DFT results

formula; space group; theory; remark; net magnetic moment μ [μB/atom]
ZrNbO4; P-1; r2SCAN meta-GGA; -; 0.17
Ti-Co-Cu-In compound Ti5Co8Cu2In5; I4/m; r2SCAN meta-GGA; the magnetic order is undecided; 0.00
Mn-Cu compound MnCu2; Pmma; r2SCAN meta-GGA; -; 0.00
Al2Zn2PN5; Pc; r2SCAN+rVV10; -; 0.00
BiCuVO6 (bismuth copper vanadium oxide); Pc; r2SCAN+rVV10; -; 0.00
Mg4Sb3As5; Cm; r2SCAN+rVV10; -; 0.00
Sr4Ga6O9Cl8; R-3; r2SCANh; -; 0.00
CoPd2CuGe2; C2/m; r2SCAN meta-GGA; -; 0.00